SnSeS in I212121 was studied in PBEsol, where its mean electronic dielectric constant ε∞ equals 7.040 and its long-wavelength refractive index n∞ averaged over polarisation directions equals 2.653.

Within PBEsol, zinc-blende cadmium sulfide in F-43m (uniaxial [111] strain of +0.8%) (remark: doubtful) is found to have a mean electronic dielectric constant ε∞ of 6.436 and a long-wavelength refractive index n∞ averaged over polarisation directions of 2.537. In experiments on unstrained CdS (hawleyite, F-43m), the refractive index is 2.5 (at 589 nm). In experiments on unstrained CdS (zincblende, F-43m), the electronic permittivity is 5.27.

Within r2SCAN, AuCs4Br2Cl in P2/m is found to have a mean electronic dielectric constant ε∞ of 2.672 and a long-wavelength refractive index n∞ averaged over polarisation directions of 1.635.

Within r2SCAN, ordered Na1.5Li0.5SnO3 in P1 is found to have a mean electronic dielectric constant ε∞ of 2.945 and a long-wavelength refractive index n∞ averaged over polarisation directions of 1.716.

Within BLYP, LiNbO2 in R3m is found to have a mean electronic dielectric constant ε∞ of 8.507 and a long-wavelength refractive index n∞ averaged over polarisation directions of 2.917.

ordered Mg0.5Cd0.5Al2O4 in F-43m was studied in r2SCAN+D3(BJ), where its mean electronic dielectric constant ε∞ equals 3.154, its long-wavelength refractive index n∞ averaged over polarisation directions equals 1.776 and its birefringence n∥ − n⊥ relative to the optic axis equals 0.000.

TiLuNO2 in I212121 was studied in PBEsol, where its mean electronic dielectric constant ε∞ equals 8.042 and its long-wavelength refractive index n∞ averaged over polarisation directions equals 2.836.

Within PBEsol, AlSr2AsO6 in Fm-3m (uniaxial [111] strain of +2%) (remark: doubtful) is found to have a mean electronic dielectric constant ε∞ of 4.241, a long-wavelength refractive index n∞ averaged over polarisation directions of 2.059 and a birefringence n∥ − n⊥ relative to the optic axis of 0.003.

MgBaAsBr in P4/nmm was studied in LDA (remark: doubtful), where its mean electronic dielectric constant ε∞ equals 7.376 and its long-wavelength refractive index n∞ averaged over polarisation directions equals 2.716.

Within r2SCAN, ordered Cs0.5Rb0.5HTe in Pm (cell parameters taken from CsRbH2Se2) is found to have a mean electronic dielectric constant ε∞ of 3.505 and a long-wavelength refractive index n∞ averaged over polarisation directions of 1.872.

Within GAM, NbLaCa2O6 in R3 is found to have a mean electronic dielectric constant ε∞ of 4.447, a long-wavelength refractive index n∞ averaged over polarisation directions of 2.109 and a birefringence n∥ − n⊥ relative to the optic axis of -0.054.

Within r2SCAN, ordered Ga0.2Al0.8P in I-4 is found to have a mean electronic dielectric constant ε∞ of 7.702 and a long-wavelength refractive index n∞ averaged over polarisation directions of 2.775.

CsRb2Mg3H9 in R3m was studied in PBEsol, where its mean electronic dielectric constant ε∞ equals 3.618, its long-wavelength refractive index n∞ averaged over polarisation directions equals 1.902 and its birefringence n∥ − n⊥ relative to the optic axis equals 0.027.

Within EV93, Rb2SeCl4I2 in I4/mmm is found to have a mean electronic dielectric constant ε∞ of 4.119 and a long-wavelength refractive index n∞ averaged over polarisation directions of 2.030.

ZnSe (zinc selenide) (at a pressure of 2 GPa) was studied in PBEsol, where its mean electronic dielectric constant ε∞ equals 7.363, its long-wavelength refractive index n∞ averaged over polarisation directions equals 2.713 and its birefringence n∥ − n⊥ relative to the optic axis equals 0.000. Experiment gives ZnSe (F-43m) at ambient pressure an electronic permittivity of 6 and a refractive index of 2.4 (mean value).

Within N12, Si3CO8 in P1 is found to have a mean electronic dielectric constant ε∞ of 2.208 and a long-wavelength refractive index n∞ averaged over polarisation directions of 1.486.

PtNaPS4 in I4/mcm was studied in r2SCAN+D3(BJ)-ATM, where its mean electronic dielectric constant ε∞ equals 5.154 and its long-wavelength refractive index n∞ averaged over polarisation directions equals 2.270.

Within PBEsol, K3YLu2Te6 in C2/m is found to have a mean electronic dielectric constant ε∞ of 6.985 and a long-wavelength refractive index n∞ averaged over polarisation directions of 2.643.

Within PBEsol, HfO2 in Pbcn is found to have a mean electronic dielectric constant ε∞ of 4.791 and a long-wavelength refractive index n∞ averaged over polarisation directions of 2.189. Experiment gives HfO2 (phase not stated) an electronic permittivity of 4 (from refractive index squared) and a refractive index of 2.122 (at 589 nm).

half-Heusler RhZrSb was studied in r2SCAN, where its mean electronic dielectric constant ε∞ equals 15.11, its long-wavelength refractive index n∞ averaged over polarisation directions equals 3.888 and its birefringence n∥ − n⊥ relative to the optic axis equals 0.000.

Al2Be2Si2P5N in P1 (uniaxial [100] strain of -2.4%) was studied in r2SCAN (remark: doubtful), where its mean electronic dielectric constant ε∞ equals 8.620 and its long-wavelength refractive index n∞ averaged over polarisation directions equals 2.936.

ordered Ba0.5Sr0.5IBr in Pmn21 was studied in PBEsol, where its mean electronic dielectric constant ε∞ equals 4.369 and its long-wavelength refractive index n∞ averaged over polarisation directions equals 2.090.

Within PBEsol, SbScO3 in R3m is found to have a mean electronic dielectric constant ε∞ of 4.862, a long-wavelength refractive index n∞ averaged over polarisation directions of 2.205 and a birefringence n∥ − n⊥ relative to the optic axis of -0.128.

ordered MgHf0.5Ti0.5O3 in R3 was studied in PBEsol, where its mean electronic dielectric constant ε∞ equals 4.735, its long-wavelength refractive index n∞ averaged over polarisation directions equals 2.176 and its birefringence n∥ − n⊥ relative to the optic axis equals -0.052.